formula & symmetry & case & method & remark & result \\
\hline
AgAl4Co3 & P4/mmm & under 1.5 GPa pressure & LDA & - & density of states within about 0.2 eV of the Fermi level 0.496 states/eV per atom \\
Ag4Sc5Sn & P4/mmm & in the Sc5Ag4Al lattice & WC & doubtful: the average over energy may be far from the value at the Fermi level itself, and can even change the other way & density of states within about 0.2 eV of the Fermi level 0.904 states/eV per atom \\
CaSc2Pt3 & P4/mmm & -1.5% uniaxial strain along [001] & PBEsol & - & density of states within about 0.2 eV of the Fermi level 0.544 states/eV per atom; energy relative to the unstrained cell 1.115 meV/atom; uniaxial stress, positive in tension -1.598 GPa \\
Se2Te2WZr & P-3m1 & - & r2SCAN+rVV10 & - & density of states within about 0.2 eV of the Fermi level 0.440 states/eV per atom \\
Sr2RhCdN & P4/mmm & +1% uniaxial strain along [001] & r2SCAN & - & density of states within about 0.2 eV of the Fermi level 0.374 states/eV per atom; energy relative to the unstrained cell 1.466 meV/atom; uniaxial stress, positive in tension 2.191 GPa \\
AlF6Tl2 & C2/m & - & LDA & - & density of states within about 0.2 eV of the Fermi level 0.344 states/eV per atom \\
VSe2 & R3m & on the lattice of TaSe2 & rev-vdW-DF2 & - & density of states within about 0.2 eV of the Fermi level 0.557 states/eV per atom; spin polarisation near the Fermi level -21.70 %; largest spin moment on one atom 0.901 μB \\
Co2S3 (cobalt(III) sulfide) & R-3c & - & v2-sregTM & - & density of states within about 0.2 eV of the Fermi level 0.196 states/eV per atom \\
MgFe3O4 & Pm-3m & spins parallel & SCAN+rVV10 & - & density of states within about 0.2 eV of the Fermi level 0.659 states/eV per atom; spin polarisation near the Fermi level -100 %; largest spin moment on one atom 3.668 μB \\
Hf3CoNi2Si3 & P3m1 & +4.5% uniaxial strain along [0001] & HSE06 & - & density of states within about 0.2 eV of the Fermi level 0.451 states/eV per atom \\
ordered Ge0.5Sn0.5Ta2C2 & I-4 & - & PBEsol & - & density of states within about 0.2 eV of the Fermi level 0.559 states/eV per atom \\
NpP & Fm-3m & - & LDA & - & density of states within about 0.2 eV of the Fermi level 3.463 states/eV per atom; mean Fermi velocity 0.932 10⁵ m/s; spin polarisation near the Fermi level 84.56 %; shear modulus (Hill average) 49.05 GPa; Young's modulus (Hill average) 127.8 GPa; elastic constant C11 303.0 GPa \\
CoFeV2 & P4/mmm & in the Ti2FeCo lattice & rMS-RPBEl & - & density of states within about 0.2 eV of the Fermi level 1.061 states/eV per atom; mean Fermi velocity 2.177 10⁵ m/s; spin polarisation near the Fermi level 62.93 %; largest spin moment on one atom 1.516 μB \\
FeHf3Ir2 & P4/mmm & - & PBEsol+SOC & - & density of states within about 0.2 eV of the Fermi level 0.708 states/eV per atom; largest spin moment on one atom 0.989 μB; largest orbital moment on one atom, in size 0.040 μB \\
AgBa4P & P2/m & - & r2SCAN & - & density of states within about 0.2 eV of the Fermi level 0.807 states/eV per atom \\
B2 TiRu & Pm-3m & -1.5% uniaxial strain along [111] & PBEsol & - & density of states within about 0.2 eV of the Fermi level 0.263 states/eV per atom; mean Fermi velocity 6.946 10⁵ m/s; energy relative to the unstrained cell 2.675 meV/atom; uniaxial stress, positive in tension -3.902 GPa \\